Calculated properties

Compound; Space group; Case; Method; Remark; Result; lab value
BHfRh3; Pm-3m, no. 221; (110) surface plane, terminated by a half-occupied layer of Rh over HfRhB; r²SCAN; -; tensile surface stress averaged over directions 1.4 N/m; -
Cr3N2; R-3c, no. 167; -; r²SCAN; -; nearest neighbours (Cr–N) 1.97 Å; -
AgCa4Mg3; P4/mmm, no. 123; (001) surface plane, terminated by Ca over Ag; r²SCAN; -; work function 2.94 eV; -
Li2MgSi; P-43m, no. 215; Cu_{Mg}, 3c site (0, 0.5, 0.5), most favorable growth conditions for this defect; r2SCAN with HSE06 band edges; -; "formation energy with Fermi level at valence band top (charge 0) 0.74 eV; formation energy with Fermi level at valence band top (charge -1) 0.75 eV"; -
zinc-blende GaAs; F-43m; Sn on Ga's site next to Te on As's site; HSE06; -; "binding energy (positive if they attract) (Sn_Ga(+1) + Te_As(+1) → Sn_Ga–Te_As(+2)) -0.48 eV; binding energy (positive if they attract) (Sn_Ga(+1) + Te_As(+1) + 2 e⁻ → Sn_Ga–Te_As(0)) -0.07 eV"; -
Rh2Si2Yb; I4/mmm, no. 139; (103) surface plane, terminated by Rh over Si; r²SCAN; -; surface energy 1.63 J/m2; -
As4BeSi2Zn; I-4, no. 82; Vac_{Si}, crystallographic site 2b, atomic coordinates (0, 0, 0.5); r2SCAN with HSE06 band edges; further charges may be stable; "zero phonon line (hole capture at charge -2) 0.96 eV; relaxation energy (hole capture at charge -2) 0.15 eV; mean phonon energy (hole capture at charge -2) 34 meV; lower bound on the Huang Rhys factor (hole capture at charge -2) 4.4; classical barrier to nonradiative capture (hole capture at charge -2) 1.09 eV; emission peak if radiative (hole capture at charge -2) 0.81 eV"; -
G-La2Si2O7; P21/c; -; r²SCAN; -; "energy above hull 5 meV/atom; cohesive energy 6.86 eV/atom; density 4.69 g/cm³"; density = 4.61 g/cm³ (type G (pseudo-orthorhombic, P21/n), powder, 293 K, pycnometer)
Ta0.75Zr2.25AlC2; P63/mmc; random alloy; r²SCAN; -; "mixing energy -6.0 meV/atom; interaction parameter -0.064 eV per shared site; density 7.14 g/cm³; volume above Vegard's law -0.5 %"; -
4H-SiC; P63mc; N on C's site next to N on C's site; HSE06; N_C–N_C(+1) may not be converged; net spin moment (charge +1) 1 μB; -
Ga3N3OZn; P1, no. 1; Mn_{Zn}, 1a site (0.49, 0.5, 0.5), in equilibrium with the host's decomposition products; r2SCAN with HSE06 band edges; -; formation energy with Fermi level in mid gap 0.29 eV; -
Ba2O2SeTeZn2; P3m1, no. 156; (11-20) surface plane, terminated by Ba2O2SeTeZn2 over Ba2O2SeTeZn2, from the bulk band edges; HSE06; -; electron affinity 2.18 eV; -